formula; symmetry; functional; remark; result
HfZrTiTeSe5; #1; DFT-LDA; -; average volume per atom 23.4 Å³/atom
Ta-Ag compound TaAg3; #187; optB88-vdW; doubtful: it includes the strain energy of another functional's geometry; heat of formation 0.18 eV per atom